Task: estimate the r2SCAN meta-GGA result for an In atom (bonded to 4 O and 1 H; to 5 O without the defect; 1.90 Å from the defect) at an O vacancy holding one H (charge +1; as H on metal; the missing O was bonded to 1 In, 1 Ga and 1 Zn; nearest metals In at 2.1 Å, Zn at 2.4 Å, Ga at 3.3 Å, In at 3.5 Å and Zn at 3.7 Å) in low-density a-InGaZnO₄ model with ρ = 5.24 g·cm⁻³ (remark: such values missed their lab check, which had only other elements; a learned potential made the glass; includes a lasting rearrangement of the glass; the sign means little, as η is near 1).
Answer: ¹¹⁵In nuclear quadrupole coupling constant (C_Q) -205 MHz and EFG asymmetry parameter η 0.90